Q: What does LDA give for a (110) film of Rb3Bi (thickness ≈ 10 Å, Na substituted for the outermost Rb) (remark: doubtful)?
A: The work function is 3.24 eV.

Q: What does r²SCAN give for substitutional Al on the Ta site in M-type LuTaO4 (C2/c) (1 in every 4 substituted)?
A: The lattice constant a is 6.900 Å, the lattice constant b is 10.81 Å, the lattice constant c is 5.013 Å, the mean distance from the doped site to its 4 nearest neighbours is 1.818 Å and the change in volume per atom is -1.095 %.